crystal, system, method, remark, result
"HfI4-adsorbed hydroxylated m-ZrO2 (-111) surface, 4.5 bridging OH groups/nm²", "coverage 0.75 per nm², intact", r2SCAN+rVV10, not checked against measurements; a bond of the surface opens, "electronic adsorption energy ΔE_ads, exothermic negative -3.30 eV"
BOH(ads) → OH(ads) + B(ads) on the Ru(0001) surface, -, RPBE//rev-vdW-DF2, -, activation energy from the adsorbed reactant 2.09 eV
polar Pca2₁ phase of Hf0.5Zr0.5O2 with 3.12 cat.% Lu and 3.12 cat.% Ta, "stress-free, one quasi-random Hf15Zr15LuTaO64 cell, uniform polarization reversal with the polar and spacer layers swapping roles", r2SCAN+rVV10, another path to the same state is lower, volume per cation site at the transition state 35.79 Å3; theoretical energy band gap (at the transition state) 4.62 eV
"gallium zinc oxide (amorphous, 1 Ga per 5 Zn)", "O atom (bonded to 1 Ga and 2 Zn; 2.60 Å from the defect) at an O vacancy holding two H (charge +2; as one H on metal and a hydroxyl; the missing O was bonded to 4 Zn; nearest metals Zn at 2.1 Å, Zn at 2.2 Å, Zn at 2.3 Å, Zn at 2.8 Å and Zn at 3.7 Å)", HSE06 on r2SCAN geometries, such values missed their lab check; a learned potential made the glass, ¹⁷O NMR quadrupolar coupling parameter C_Q 4.53 MHz
gas-phase electron-impact dissociative ionization HNO + e⁻ → O⁺ + NH + 2e⁻, -, PBE0-D3(BJ)//ωB97X-D3(BJ), not checked against measurements, 0 K thermochemical limit for the reaction 18.75 eV
vacuum-separated HfO2 (100) slab containing 6 cation layers and constructed from the monoclinic structure (space group P21/c), with 2 HF taken up on each face per 27 Å² cell, r2SCAN+rVV10, not checked against measurements, "effective CN in cation plane 1, numbered from the surface inward and averaged over both faces 6.6; effective CN in cation plane 2, numbered from the surface inward and averaged over both faces 6.8; effective CN in cation plane 3, numbered from the surface inward and averaged over both faces 6.8"
amorphous In-Ga oxide (In:Ga = 1:1), "O atom (bonded to 1 In and 2 Ga at 1.81 to 2.24 Å), defect-free, quenched sample 2", HSE06 on r2SCAN geometries, such values missed their lab check; a learned potential made the glass, ¹⁷O NMR quadrupolar coupling parameter C_Q 5.17 MHz
4H-SiC, "Al_{Si}-F_{i} complex, 4H polytype, charge 0, Cs symmetry, atom: the defect's F, with 1 C and 1 Al as neighbours", r²SCAN, -, "single-atom spring constant k_max along the stiffest direction with all other atoms clamped 43.5 eV/Å²; on-site IFC (intermediate axis, other atoms fixed) 4.90 eV/Å²; lowest eigenvalue of the single-atom Hessian (all other atoms frozen) 1.43 eV/Å²"
amorphous InGaZnO4 of low density (5.24 g/cm³), "Ga atom (bonded to 4 O at 1.83 to 1.87 Å), defect-free, quenched sample 7", LAK on r2SCAN geometries, such values missed their lab check; a learned potential made the glass, ⁷¹Ga quadrupole coupling C_Q (eQV_zz/h) 8.2 MHz
dissociative electron attachment to gas-phase SiFClBr2 yielding Br⁻ and SiFClBr, -, CCSD(T)//ωB97X-D3(BJ), not checked against measurements, 0 K thermochemical limit for the reaction 0.72 eV
the reaction HCO* → CH* + O* on Mo(321), -, rev-vdW-DF2, this method missed its lab check, activation energy from the adsorbed reactant 0.23 eV
corundum (Al2O3), "V_{Al}, net spin 2 μB at charge -1 and 1 μB at charge -2, in a metastable form at charge -1", r²SCAN, less sure for a partly filled level; this method missed its lab check, E(1-/2-) - E_VBM 0.97 eV; E_CBM - E(1-/2-) 6.18 eV